DFT results

## Sc2NiGe6(110) surface (No. 65), no spin
DFT (r2SCAN) results
surface energy σ: 1.1 J m-2

## SrZnO2(110) surface (No. 122)
DFT (r2SCAN) results
surface energy σ: 0.8 J m-2

## KCr3Ir2S8 (C2/m), (20-1) surface
DFT (r2SCAN) results
surface energy σ: 0.4 J m-2

## K2TiO3(110) surface (No. 9)
DFT (r2SCAN) results
surface energy σ: 0.4 J m-2

## ordered W0.875Mo0.125(11-20) surface (No. 166)
DFT (r2SCAN) results
surface energy σ: 3.5 J m-2

## ordered BeTe0.5Se0.5(210) surface (No. 33)
r2SCAN+rVV10 results
surface energy σ: 0.6 J m-2

## Ag2BeSnS4(213) surface (No. 82)
DFT (r2SCAN) results
remark: may be polar
surface energy σ: 0.6 J m-2

## ordered OsGe0.25Si0.75(0001) surface (No. 146)
DFT (r2SCAN) results
remark: may be polar
surface energy σ: 2.3 J m-2

## Na3PtAg2Sn3 (Pnma), (010) surface
DFT (r2SCAN) results
surface energy σ: 0.6 J m-2

## Ba2Sb (I4/mmm), (001) surface
DFT (PBEsol) results
surface energy σ: 0.3 J m-2

## GdY16ScGa6O36 (Cm), (11-1) surface
DFT (r2SCAN) results
surface energy σ: 1.1 J m-2

## HfFeCo (Imma), (121) surface
DFT (r2SCAN) results
surface energy σ: 2.5 J m-2

## Na3Li3Sb2 (P3m1), (20-21) surface
r2SCAN+rVV10 results
surface energy σ: 0.5 J m-2

## LiCdAlP2(102) surface (No. 24)
DFT (r2SCAN) results
surface energy σ: 0.7 J m-2

## Sr8Al12AsO24I(210) surface (No. 215)
DFT (r2SCAN) results
remark: may be polar
surface energy σ: 1.3 J m-2

## K3BiO (Cm), (31-1) surface
r2SCAN+rVV10 results
remark: may be polar
surface energy σ: 0.3 J m-2

## HgIn14Ge6S28 (P-1), (100) surface
DFT (r2SCAN) results
remark: perhaps lowered by a distortion
surface energy σ: 0.3 J m-2

## LuBiSc2(BO3)4(100) surface (No. 1)
DFT (r2SCAN) results
surface energy σ: 0.8 J m-2

## LiTb4Ni (P4/mcc), (100) surface
DFT (r2SCAN) results
surface energy σ: 0.7 J m-2

## Ba5Ge2N6(11-1) surface (No. 15)
r2SCAN+rVV10 results
surface energy σ: 0.7 J m-2

## Mg16Sb8N23F(001) surface (No. 1)
DFT (r2SCAN) results
remark: may be polar
surface energy σ: 1.3 J m-2

## K2MgSn(001) surface (No. 11)
DFT (r2SCAN) results
surface energy σ: 0.2 J m-2

## TaS5(001) surface (No. 11)
r2SCAN+D4 results
surface energy σ: 0.1 J m-2

## LaAl2Ge2(01-13) surface (No. 164)
DFT (r2SCAN) results
surface energy σ: 0.8 J m-2